Calculated properties

formula & symmetry & case & functional & surface formation energy [J/m^2] \\
\hline
NH$_{4}$CaCl$_{3}$(100) slab & Pmc2$_{1}$, #26 & - & r²SCAN & 0.26 \\
CdSiP$_{2}$(102) slab & I$\bar{4}$2d, #122 & - & r²SCAN+rVV10 & 0.97 \\
Ti3Ni4As4 & Pm & (10-1) surface, no spin & r²SCAN & 1.49 \\
LiSbS(101) slab & P4/nmm, #129 & - & r²SCAN & 0.24 \\
KBiTe2 & R-3m & (21-34) surface & r²SCAN+rVV10 & 0.38 \\
FeCoPd$_{6}$(113) slab & P4/mmm, #123 & - & r²SCAN & 1.67 \\
GaAl2N3 & Cm & (313) surface & r²SCAN & 2.32 \\
Ca[B(OH)4]2·2H2O & P2/c & (100) surface & r²SCAN+rVV10 & 0.31 \\
BaLu$_{2}$Te$_{4}$(001) slab & Pnma, #62 & - & r²SCAN & 0.53 \\
β-BiI & C2/m & (201) surface & r²SCAN+rVV10 & 0.15 \\
Fe$_{2}$NiB(111) slab & Pnma, #62 & - & r²SCAN & 2.43 \\
Ca$_{3}$LaCr$_{2}$Ti$_{2}$O$_{12}$($\bar{1}$11) slab & P1, #1 & - & r²SCAN & 1.29 \\
Pd$_{6}$Au$_{5}$Ge(011) slab & Immm, #71 & - & r²SCAN & 1.30 \\
Sr$_{2}$Cu$_{2}$CoO$_{2}$S$_{2}$(102) slab & I4/mmm, #139 & - & r²SCAN & 0.83 \\
AgAsO2 & P21 & (101) surface & r²SCAN & 0.23 \\
Ti$_{3}$IrN(001) slab & Cmcm, #63 & - & GGA-PBEsol & 2.44 \\